First-principles data

We ran r2SCAN+U on HgMn3O7 [P-1, #2] and found that its density is 5.98 g/cm³ and its energy above competing phases is 22 meV/atom. When PbSn3Nb4O12F4 [P2/c, #13] is calculated with r2SCAN+rVV10, the density is 6.11 g/cm³, the energy above competing phases is 12 meV/atom and the cohesive energy is 5.86 eV/atom.